[r2SCAN+rVV10] Ru(0001) + 11.9 F/nm² (adsorbed on the bare surface), removal of one surface atom as RuF4(g), cell area 0.76 nm² (remark: not checked against measurements; an upper bound): removal energy of the most easily removed site found, with surface species providing any ligands = 5.30 eV
[PBEsol on r2SCAN geometries] Nb on Ta's site in amorphous Ta36Si14N50, mean over sites (remark: not checked against measurements; a learned potential made the glass; only 1 site gave a value; sites were chosen for an easy hop of the host's atom): E_b(solute–V_Ta), neighbouring pair, positive for attraction = -0.17 eV, migration barrier into a neighboring Ta vacancy = 0.73 eV, activation energy offset from tantalum self-diffusion by vacancy hopping (migration energy difference minus vacancy binding energy) = -0.09 eV
[transition-state theory on optB88-vdW//r2SCAN+rVV10] amorphous Al2O3 surface bearing 7.2 OH groups per nm², reaction [C6H6N]* + Mo(cht)(CO)3 → [C6H6N]Mo(cht)(CO)2* + CO (Mo(cht)(CO)3 = tricarbonyl(cycloheptatriene)molybdenum) at a full inhibitor layer of aniline (bound by aniline + OH* → C6H6N* + H2O; 4.5 per nm²), 1.11 nm² periodic slab, gas held at 10 Pa (remark: not checked against measurements; from a constrained structure, not a true saddle; one patch of a glass that a learned potential made; the final products' energy is unknown; the slab has a lower form; with estimated vibrations): base-10 logarithm of the per-site net rate in s⁻¹ at 150 °C, assuming no competing reactions = -63.7, base-10 logarithm of the per-site net rate in s⁻¹ at 250 °C, assuming no competing reactions = -52.0, base-10 logarithm of the per-site net rate in s⁻¹ at 350 °C, assuming no competing reactions = -44.0
[DFT-r2SCAN] CoSi2 (No. 225), fluorite structure, uniaxial compression along [111], other stress components relaxed (remark: past the first instability in r2SCAN): transverse strain ε_⊥ orthogonal to [1-10] and the load under an applied compressive strain of 19.3% = 6.2 %, transverse strain ε_⊥ orthogonal to [1-10] and the load under an applied compressive strain of 19.7% = 6.5 %, transverse strain ε_⊥ orthogonal to [1-10] and the load under an applied compressive strain of 20% = 6.8 %, transverse strain ε_⊥ orthogonal to [1-10] and the load under an applied compressive strain of 20.5% = 7.1 %, transverse strain ε_⊥ orthogonal to [1-10] and the load under an applied compressive strain of 21% = 7.5 %, transverse strain ε_⊥ orthogonal to [1-10] and the load under an applied compressive strain of 22% = 9.3 %